{"compound": "cubic Cs₂YbZnF₆", "space_group": "Fm3̄m", "method": "r2SCAN+rVV10", "density [g cm⁻³]": 6.16, "energy relative to competing phases [meV/atom]": 50, "cohesive energy per atom [eV atom⁻¹]": 4.31}
{"compound": "rhombohedral Pt₃Bi₂S₂", "space_group": "R3̄m", "method": "the learned potential PET-MAD, at its own relaxed structure and not DFT's", "MLIP equilibrium volume V0 [Å^3/atom]": 21.69, "MLFF formation energy at the MLFF-optimized geometry [eV atom⁻¹]": -0.255, "MLIP E_hull (MLIP-relaxed structure) [meV/atom]": 170}
{"compound": "TaWFeB2", "space_group": "Cmmm", "method": "r²SCAN", "total magnetic moment per atom [μB per atom]": 0.00}
{"compound": "alpha-bismuth triborate", "space_group": "C2", "method": "GGA-PBE", "formation energy per atom [eV atom⁻¹]": -2.14}
{"compound": "rhombohedral AgScS₂", "space_group": "R3̄m", "method": "r²SCAN", "density [g cm⁻³]": 4.63, "cohesive energy per atom [eV atom⁻¹]": 4.60}
{"compound": "triclinic Ag₇F₅", "space_group": "P1̄", "method": "HSE", "computed E_gap [eV]": 0.00}
{"compound": "orthorhombic beryllium silicate", "space_group": "Cmmm", "method": "r²SCAN", "total magnetic moment per atom [μB per atom]": 0.00}
{"compound": "orthorhombic Rb₂Mn₃Se₄", "space_group": "C222", "method": "HSE", "computed E_gap [eV]": 2.91}